Within vdW-DF2, a neutral Co interstitial in Cs2CoS2F (P-3m1) (24-atom cell, from the pure elements) (remark: doubtful: it includes the strain energy of another functional's geometry) is found to have an E_form of 2.25 eV.
A neutral vacant Sc site (Va_Sc) (6-fold site) in monoclinic RhSc2GeSi (C2/m) (30-atom cell, from the pure elements) was studied in PBEsol, where its E_form equals 3.37 eV.
A neutral Pt vacancy in MgRh2Pt (P4/mmm) (32-atom cell, from the pure elements) was studied in PET-OMAD-S (machine-learned potential), where its E_form equals 2.37 eV.
A neutral Cs interstitial (Cs_i) in monoclinic TiCsTe2 (C2/c) (32-atom cell, from the pure elements) was studied in r2SCAN+D3(BJ) (remark: doubtful: it includes the strain energy of another functional's geometry), where its E_form equals -0.14 eV.